compound & case & method & remark & result \\
\hline
amorphous SiO$_{2}$ surface bearing 4.1 OH groups per nm² & reaction [C8H17O3P]H* + MoO2Cl2 → [C8H17O3P]MoO2Cl* + HCl at a full inhibitor layer of octylphosphonic acid (bound by OctPO3H2 + OH* → PC8H18O3* + H2O; 4.1 per nm²), 1.45 nm² cell & rev-vdW-DF2//r2SCAN+rVV10 & not checked against measurements; an unconfirmed saddle; one patch of a glass that a learned potential made; the slab has a lower form & ΔE$_{TS}$ (vs. separated reactants) 0.58 eV; activation barrier relative to the adsorbed state 1.03 eV \\
bare TiN(100) & reaction [C6H6N]* + Ru(chd)(CO)3 → [C6H6N]Ru(chd)(CO)2* + CO (Ru(chd)(CO)3 = tricarbonyl(1,3-cyclohexadiene)ruthenium) at a full inhibitor layer of aniline (bound by aniline → C6H6N* + ½ H2; 4.5 per nm²), less one molecule per cell,, 1.78 nm² cell & r2SCAN+rVV10 & not checked against measurements; a spectator ligand has slipped on or left its metal; an unconfirmed saddle & ΔE$_{TS}$ (vs. separated reactants) 1.78 eV; activation barrier relative to the adsorbed state 2.37 eV \\
Ru(0001) with a (2×2) overlayer of 0.25 ML O in hcp hollow sites & reaction Ru(EtCp)2 → C14H17Ru* + H* (by C-H scission, on the surface's metal atoms; Ru(EtCp)2 = bis(ethylcyclopentadienyl)ruthenium) at a full inhibitor layer of butanethiol (bound by BuSH → C4H9S* + ½ H2; 5.7 per nm²), less one molecule per cell,, 1.76 nm² cell & rev-vdW-DF2//r2SCAN+rVV10 & not checked against measurements; an unconfirmed saddle; the reference layer relaxed to a lower form & ΔE$_{TS}$ (vs. separated reactants) 1.39 eV; activation barrier relative to the adsorbed state 1.94 eV; change in transition-state energy due to the inhibitor (inhibited − uninhibited, most favorable site on each) 2.20 eV \\
Al$_{2}$O$_{3}$ (amorphous, bare surface) & reaction Ru(tmm)(CO)3 → Ru(tmm)(CO)2* + CO (Ru(tmm)(CO)3 = tricarbonyl(trimethylenemethane)ruthenium) at a full inhibitor layer of aniline (bound by aniline → C6H6N* + H*; 2.7 per nm²), 1.11 nm² cell & rev-vdW-DF2//r2SCAN+rVV10 & not checked against measurements; an unconfirmed saddle; one patch of a glass that a learned potential made & ΔE$_{TS}$ (vs. separated reactants) 1.86 eV; activation barrier relative to the adsorbed state 2.73 eV; change in transition-state energy due to the inhibitor (inhibited − uninhibited, most favorable site on each) 1.66 eV \\
amorphous HfO2 with 6.7 F per nm² & reaction [C2H6N]* + MoO2Cl2 → Cl* + [C2H6N]MoO2Cl at a full inhibitor layer of (dimethylamino)trimethylsilane (bound by SiMe3(NMe2) + F* → C2H6N* + SiC3H9F; 2.5 per nm²), 1.19 nm² cell & r2SCAN+rVV10 & not checked against measurements; from a constrained structure, not a true saddle; one patch of a glass that a learned potential made; the slab has a lower form & ΔE$_{TS}$ (vs. separated reactants) -0.11 eV; activation barrier relative to the adsorbed state 1.26 eV \\
bare W(110) & reaction [C4H9S]* + HfCp2Cl2 → Cl* + [C4H9S]Hf(C5H5)2Cl (HfCp2Cl2 = dichlorobis(cyclopentadienyl)hafnium) at a full inhibitor layer of butanethiol (bound by BuSH → C4H9S* + ½ H2; 6.1 per nm²), 1.48 nm² cell & r2SCAN+rVV10 & not checked against measurements; an inhibitor lifts off the surface, over an unknown barrier; from a constrained structure, not a true saddle & ΔE$_{TS}$ (vs. separated reactants) 5.67 eV; activation barrier relative to the adsorbed state 6.06 eV \\
Co(0001) (clean surface) & reaction CoCp(CO)2 → Co(CO)2* + C5H5* (CoCp(CO)2 = dicarbonyl(cyclopentadienyl)cobalt) at a full inhibitor layer of acetylacetone (enol) (bound by Hacac → C5H7O2* + ½ H2; 2.7 per nm²), 1.47 nm² cell & r2SCAN+rVV10 & not checked against measurements; a higher saddle may lie on the way; an unconfirmed saddle; the inhibitors move aside, over an unknown barrier & ΔE$_{TS}$ (vs. separated reactants) 2.05 eV; activation barrier relative to the adsorbed state 2.62 eV; change in transition-state energy due to the inhibitor (inhibited − uninhibited, most favorable site on each) 4.75 eV \\
Cu(100) (clean surface) & reaction Hf(NMe2)4 → Hf(NMe2)3* + NMe2* (Hf(NMe2)4 = tetrakis(dimethylamido)hafnium) at a full inhibitor layer of aniline (bound by aniline → C6H6N* + ½ H2; 3.9 per nm²), 1.01 nm² cell & optB88-vdW//r2SCAN+rVV10 & not checked against measurements; a higher saddle may lie on the way; a lower path may exist; an unconfirmed saddle; the inhibitors move aside, over an unknown barrier & ΔE$_{TS}$ (vs. separated reactants) 1.86 eV; activation barrier relative to the adsorbed state 2.90 eV \\